DFT results

EV93 gives a substitutional As impurity at the O site in NaCl-type BaO (1 in 16) a calculated widest gap near the Fermi level of 1.728 eV and a calculated gap between filled and empty levels of 0.000 eV. Experimentally, undoped BaO (Fm-3m) has a band gap of 3.9 eV.

LDA gives TaZn2Al5 in C2/m (remark: doubtful: it includes the strain energy of another functional's geometry) an energy of formation of -0.1 eV per atom.

r2SCAN predicts that a substitutional Pd impurity at the Pt site (next to 2 Ga, 8 Pt and 2 Y) in tetragonal YPt6Ga in P4/mmm (1 in 24) has a lattice constant a of 4.041 Å, a lattice constant c of 7.877 Å, a mean distance from the doped site to its 12 nearest neighbours of 2.836 Å and a change in volume per atom of -0.020 %.

r2SCAN+D3(BJ) gives a two-dimensional structure of trigonal ordered GaTe0.5S0.5 in P-3m1 (2 layers) a hole mass (harmonic mean over directions) of 0.185 m_e.

BEEF-vdW gives Zr2TaNbSe4Te4 in C2/m a density of states within about 0.4 eV of the Fermi level of 0.426 states/eV per atom.

r2SCAN gives the (010) surface of orthorhombic TlMnCl3 in Pnma (7.5 Å film) a largest spin moment on one atom of 4.502 μB.

r2SCAN predicts that a neutral vacant Co site (next to 5 Co, 3 Ge and 3 Si) in hexagonal Co7Ge2Si2 in P-6m2 (33-atom cell) (remark: doubtful) has a net spin moment of the cell of 16.84 μB.

r2SCAN+SOC predicts that SrCaAu2Ga2 in P-3m1 has a calculated band gap of 0.0 eV.